With r2SCAN+rVV10, we obtain for t-Hf0.5Zr0.5O2:La (P42/nmc) with 6.25% La on the cation sublattice and 1.56% charge-compensating V_O on the O sublattice (εxx = εyy = -3% referred to the polar phase's (001) plane, this phase's own lowest-energy orientation, one SQS realization, Hf15Zr15La2O63) (remark: the tetragonal cell is distorted, and is tetragonal only on average) an effective number of nearest neighbors of La of 7.1, a d_mean(La), bond length of 2.404 angstrom, an effective number of nearest neighbors of Hf of 6.4, a d_mean(Hf), bond length of 2.111 angstrom, an effective number of nearest neighbors of Zr of 6.5 and a d_mean(Zr), bond length of 2.131 angstrom. Calculations on the etch step *WO2 + *F → WO2F(g) (the W is an adatom, and takes F from the terrace) on W(110) + 8.0 F nm⁻² (terrace) (A = 1.13 nm² per surface cell) with transition-state theory on RPBE//r2SCAN+rVV10 (remark: not checked against measurements; a higher saddle may lie on the way; the products lie above the transition state) yield a decimal logarithm of the rate constant for surmounting the barrier (s⁻¹) at T = 25 °C of -4.7, a decimal logarithm of the rate constant for surmounting the barrier (s⁻¹) at T = 250 °C of 2.8 and a decimal logarithm of the rate constant for surmounting the barrier (s⁻¹) at T = 600 °C of 6.8. With r2SCAN+rVV10, we obtain for a rutile TiO2 supercell (8 formula units) containing 1 oxygen vacancy and 2 Al substituting for Ti (lowest-energy config. found, fully strained (101) epi film on IrO2, SG P1) (remark: not checked against measurements) an O contribution to the valence band maximum of 0.98, a normalized projection of the CBM onto Ti atoms of 0.89 and a normalized projection of the CBM onto O atoms of 0.09. With r2SCAN with semicore states, we obtain for an O atom (bonded to 3 In and 1 Zn at 2.00 to 2.31 Å) in amorphous indium gallium zinc oxide with an atomic ratio of In:Ga:Zn = 1:1:2 (no defects, quench #4) (remark: such values missed their lab check; a learned potential made the glass) a ¹⁷O NMR quadrupolar coupling parameter C_Q of -3.27 MHz. Calculations on the aqueous equilibrium [In(HO2)(H2O)5]²⁺ ⇌ [In(HO2)(OH)(H2O)4]⁺ + H⁺ (ligand, in any protonation state: peroxide) with PBE0-D3(BJ)/SMD//B3LYP-D4 with 12 explicit outer waters (remark: the same calculation in ωB97M-V/SMD missed its lab check; the method's mean absolute error on like measurements is 2.2 log units) yield an acid ionization constant (pK_a) at 25 °C of 4.3. With r2SCAN with HSE06 band edges, we obtain for the zinc interstitial in zinc blende AsB (remark: a lower state may be missing) a (+/2+) double donor level above the valence band of 1.21 eV and a (+/2+) double donor level below the conduction band of 0.62 eV. With GGA-PBEsol, we obtain for zinc blende ZnO with Be on 4.17% of the cation sites (stress-free, one quasi-random Zn46Be2O48 cell) (remark: not checked against measurements) a lattice parameter a of 4.514 angstrom. With ωB97X-D3(BJ), we obtain for gaseous RhS2⁺ (triplet, rearranged, cation of: rhodium disulfide) (remark: a ground state's spin is unsure) an energy of zero-point vibrations of 0.085 eV. With binary-encounter-Bethe (BEB) theory on Hartree-Fock orbitals with an ωB97M-V threshold, we obtain for gaseous ZrCl(NH2)2 (name: diamidochlorozirconium) (remark: not checked against measurements; Hartree-Fock's electronic state may differ from DFT's) a maximum total ionisation cross section by electron impact of 13.0 Å² and an incident electron energy at maximum ionization cross section of 72 eV. Calculations on layered hexagonal (held flat) AlN with Ca on 12.5% of the cation sites and Zr on 12.5% of the cation sites (stress-free, one quasi-random Al36Ca6Zr6N48 cell) with GGA-PBEsol (remark: not checked against measurements) yield a lattice parameter a of 3.437 angstrom and a lattice constant c of 4.352 angstrom. With rev-vdW-DF2, we obtain for MoO(OH)I2* dissociation to MoO2I2* + H* at the (321) surface of molybdenum (remark: this method missed its lab check; a bond is so stretched that an adsorbate may be little more than its pieces; the barrier may be far too high, as the path may not begin at the reactant's lowest pose) an activation barrier relative to the adsorbed reactant of 0.80 eV. With transition-state theory on ωB97M-V//r2SCAN+rVV10, we obtain for the reaction aniline → NHPh* + H* (by N-H scission, opening one of the surface's Si-O bonds) on α-cristobalite SiO2(101) surface with 4.9 Cl atoms per nm² (10 Pa gas pressure, 1.63 nm² cell) (remark: r2SCAN+rVV10 missed its lab check on sticking probabilities; the product can fall back, so it assumes a further step that takes 1 s; with estimated vibrations) a log10 of the net rate per site in s⁻¹ at 150 °C, for this reaction in the absence of competing ones of -22.7, a log10 of the net rate per site in s⁻¹ at 250 °C, for this reaction in the absence of competing ones of -21.1, a log10 of the net rate per site in s⁻¹ at 350 °C, for this reaction in the absence of competing ones of -20.0 and a log10 of the net rate per site in s⁻¹ at 450 °C, for this reaction in the absence of competing ones of -19.2. Calculations on an O atom (bonded to 2 Ga and 2 Zn at 1.89 to 2.15 Å) in amorphous indium gallium zinc oxide with an atomic ratio of In:Ga:Zn = 1:3:6 (no defects, quench #1) with HSE06 on r2SCAN geometries (remark: such values missed their lab check; a learned potential made the glass) yield a ¹⁷O NMR quadrupolar coupling parameter C_Q of -2.18 MHz. With harmonic transition-state theory on RPBE//rev-vdW-DF2, we obtain for the reaction Cu(cod)* → Cu* + cod* on Al-terminated θ-CuAl2(001) (cod: 1,5-cyclooctadiene) (remark: the surface itself rearranges; the saddle has no imaginary mode on a rigid slab) a log10 of the backward rate constant in site⁻¹ s⁻¹ at 300 °C and unit coverages of 6.1. Calculations on a Ga dangling bond (backed by three N) near the interface of Si3N4 on the polar faces of Al0.25Ga0.75N (0.6 Å into the Al0.25Ga0.75N from interface 1, the metal face, (0001), of Al0.25Ga0.75N against Si3N4, total charge 0, reaction: Ga-H + H′2 → Ga-H′ + HH′) with HISS (remark: one path at one site in one model; the bonds that change differ from those named; not checked against measurements) yield an energy of the reaction's starting structure, taking the isolated uncharged passivated site plus H2 in vacuum as zero of 0.88 eV, a transition-state energy relative to the isolated neutral passivated site and gas-phase H2 of 1.70 eV and a relative energy of the final state (zero = neutral passivated site alone + H2 gas) of 0.88 eV. With harmonic transition-state theory on r2SCAN+rVV10//rev-vdW-DF2, we obtain for the reaction Rh(CH3C(O)CHC(CH2)O)* → Rh* + CH3C(O)CHC(CH2)O* on Si-terminated MnP-type RhSi(011) (axes b < a < c) (remark: the same calculation in rev-vdW-DF2 missed its lab check on barriers) a log10(kf/s⁻¹) at 200 °C of 0.2, a log10(kf/s⁻¹) at 300 °C of 2.4, a log10(kf/s⁻¹) at 400 °C of 3.9 and a log10 of the backward rate constant in site⁻¹ s⁻¹ at 300 °C and unit coverages of 3.1. Calculations on a Ga atom (bonded to 4 O; 3.34 Å from the defect) at an O vacancy holding one H (charge -1; as H on metal; the missing O was bonded to 3 Ga; nearest metals Ga at 1.4 Å, Ga at 1.6 Å, Ga at 2.2 Å, Ga at 3.4 Å and Zn at 3.4 Å) in a-GaZnO (Ga:Zn = 2:1) with r²SCAN (remark: not checked against measurements; a learned potential made the glass; metals trap two of the electrons, and in HSE06 such forms are almost never as stable as charge +1; without the cell's charged background, about 0.2 eV higher per unit of positive charge; with the core hole its sign may differ) yield an initial-state chemical shift of the Ga 1s binding energy from its mean in the defect-free film of 0.06 eV and a ΔEB(Ga 1s, initial state) with respect to the same site in the defect-free cell of -0.19 eV. Calculations on H_i diffusion in fcc Ir (path: the lowest for long-range travel) with GGA-PBEsol (remark: a rival form or path lies close; this method missed its lab check) yield an activation energy for migration under hydrostatic strain, volume change -1.5% of 0.461 eV, an activation energy for migration under hydrostatic strain, volume change +1.5% of 0.379 eV, a diffusion barrier with -2% equibiaxial strain applied in the (111) plane (most favourable orientation) of 0.444 eV, a diffusion barrier with +2% equibiaxial strain applied in the (111) plane (most favourable orientation) of 0.241 eV, an Em under [100] uniaxial stress at -1% strain (most favourable orientation) of 0.430 eV and an Em under [100] uniaxial stress at +1% strain (most favourable orientation) of 0.406 eV. With BEEF-vdW on rescaled rev-vdW-DF2 geometries, we obtain for one sulfur atom incorporated on the tantalum sublattice of TaSi2 at 3.3 Å below the silicon-terminated (10-12) face (S does not stay on-site when relaxed) (remark: the same calculation in rev-vdW-DF2 missed its lab check on pure metals; a host atom moved far off its site; metastable, as a structure with a displaced host atom lies lower) a S-for-Ta substitutional energy with μ(S) = E(H2S, gas) − E(H2, gas) and μ(Ta) = E(solid Ta) per atom of 3.74 eV and a segregation energy E_seg with respect to the same type of site at a depth of 4.2 Å (negative if this site is favoured) of -0.55 eV. Calculations on the reaction N-H* + GeH4 → N-GeH3* + H2 on amorphous Si3N4, surface groups: 4.3 NH2/nm² + 4.3 NH/nm² (slab cell with a surface area of 1.16 nm²) with r2SCAN+rVV10 (remark: its edge-sharing tetrahedra may be unusually reactive; one patch of a glass that a learned potential made; the slab has a lower form) yield a length of the new Ge-N bond in the product of 1.84 angstrom. Calculations on antisite disorder in Ru2Si in Pnma (long-range order parameter 0.74, where 1 is ordered and 0 random) with GGA-PBEsol yield a N(EF) of 0.68 states/(eV atom) and an energy per atom relative to the perfect crystal of 0.104 eV/atom. Calculations on the reaction O-[C3H9Si]* + Hf(NMe2)4 → O-Hf(NMe2)3* + [C3H9Si]NMe2 (Hf(NMe2)4 = tetrakis(dimethylamido)hafnium) at a full inhibitor layer of (dimethylamino)trimethylsilane (bound by SiMe3(NMe2) + H* → SiC3H9* + C2H7N; 2.5 per nm²) on amorphous HfO2 with 6.7×10¹⁴ OH/cm² (slab cell with a surface area of 1.19 nm²) with HSE06-D3(BJ)//r2SCAN+rVV10 (remark: not checked against measurements; one patch of a glass that a learned potential made; other bonds change too) yield a ΔE, separated reactants → adsorbed products of -0.19 eV and a net reaction energy with reactants and products at infinite separation of -0.19 eV. Calculations on a lone Ru adatom at a B step of Ru(0001) whose edge carries Mn in every third site, the step having a triangular microfacet with r2SCAN+rVV10 (remark: this method missed its lab check on barriers; the program warned about an electronic state; functionals disagree on its spin; the added element's arrangement is assumed) yield an Ea for hopping on the upper terrace of 0.591 eV, a diffusion barrier for hopping along the lower step edge of 0.917 eV, a step-edge crossing barrier for a downward hop, referenced to the adatom at the upper edge of 0.798 eV, an EES (hopping), descent saddle relative to terrace saddle of 0.404 eV, an interlayer diffusion barrier by the exchange (push-out) mechanism, from the upper step edge of 0.220 eV and an Ehrlich–Schwoebel barrier for exchange (step-descent saddle energy minus terrace saddle energy) of -0.175 eV. With r²SCAN, we obtain for an O atom (bonded to 1 In, 1 Ga and 1 Zn; to 2 In, 1 Ga and 1 Zn without the defect; 1.60 Å from the defect) at interstitial H (charge -1; as a hydroxyl; nearest metals Ga at 2.3 Å, Zn at 2.5 Å, Zn at 2.6 Å, In at 3.0 Å and Zn at 3.1 Å) in amorphous InGaZnO4 quenched at 3 K/ps (remark: such values missed their lab check; a learned potential made the glass; it may ionize in a larger cell; metals trap two of the electrons, and in HSE06 such forms are almost never as stable as charge +1; the sign means little, as η is near 1) a ¹⁷O NMR quadrupolar coupling parameter C_Q of -3.67 MHz and an electric-field-gradient (EFG) asymmetry η of 0.96. Calculations on intact adsorbed MoO2Cl2 on pristine AlN (10-10) facet (coverage 1.08 × 10¹⁴ cm⁻²) with r2SCAN on r2SCAN+rVV10 geometries (remark: partly dissociated, with a bond stretched by over 18%; at best metastable, as a reacted form is lower) yield a vacuum level (VL) shift due to the adsorbate, referenced to the adsorbate-free surface of 0.64 eV. With HSE06//r2SCAN+rVV10, we obtain for the removal of one surface atom as GaF3(g) on hydroxylated β-Ga2O3(010) (initially 5.8 terminal and 5.8 bridging OH/nm²) with 2.9 OH/nm² replaced by F (A = 1.37 nm² per surface cell) (remark: not checked against measurements; an upper bound) a minimum removal energy over the sites sampled, any ligands coming from the surface of 5.80 eV. Calculations on a Si atom (bonded to 4 O at 1.60 to 1.62 Å; 4.6 Å into the amorphous SiO2 from the interface) in a stack of structural model 2 of SiO2 on (110)-oriented Si with r2SCAN ΔSCF on HSE06 geometries (remark: atoms' shifts narrowly missed their lab check; one small model of the interface; the frozen core made Si's shifts 12% too large in test molecules; includes this model's interface dipole) yield a Si 2p BE shift (reference: mean Si⁰ peak position inside the Si layer) of 4.11 eV. Calculations on an isolated S⁰–In⁰ atom pair (pair potential normalized to the Coulomb repulsion of the bare nuclei, lowest electronic state obtained) with scalar-relativistic r2SCAN (remark: not checked against measurements) yield a screening function at r = 1.3 Å of 0.00373, a screening function at r = 1.4 Å of 0.00253, a screening function at r = 1.5 Å of 0.00161, a screening function at r = 1.6 Å of 0.000901, a screening function at r = 1.8 Å of -1.22e-05 and a screening function at r = 2 Å of -0.000470. With r2SCAN+rVV10//rev-vdW-DF2, we obtain for an adlayer of atomic O on Cu(111) (0.9 nm² cell) (remark: may be too high, as it was run without spin) a mean reaction energy per adsorbate for forming the adlayer from O2(g), at 1.1 nm⁻² of -1.99 eV and a mean reaction energy per adsorbate for forming the adlayer from O2(g), at 4.4 nm⁻² of -1.98 eV. With r2SCAN with HSE06 band edges, we obtain for zirconium-site vanadium in zirconium oxide ZrO2 in P42/nmc, no. 137 (remark: less sure for a partly filled d or f shell; the host's gap may be too narrow; this method missed its lab check) a (2-/-) double acceptor level above the valence band of 4.90 eV and a (2-/-) double acceptor level below the conduction band of 0.81 eV. With LAK ΔSCF on r2SCAN geometries, we obtain for an O atom (neighbours In at 2.07 Å (which has 5 O), In at 2.10 Å (6 O), In at 2.13 Å (6 O); 2.88 Å from the defect) at an O vacancy (charge 0; the missing O was bonded to 3 In; nearest metals In at 1.9 Å, In at 2.0 Å, In at 2.3 Å, In at 3.5 Å and In at 3.8 Å) in amorphous In-Ga-Zn oxide (In:Ga:Zn = 10:1:1) (remark: not checked against measurements; a learned potential made the glass; it may ionize in a larger cell) an O 1s core-level binding energy shift relative to the O average in the defect-free film of -0.61 eV. With RPBE + defect scattering theory, we obtain for the phosphorus interstitial in Ta in Im-3m, no. 229 a dilute-limit defect resistivity per at.% of 8.62 μΩ cm per at.%.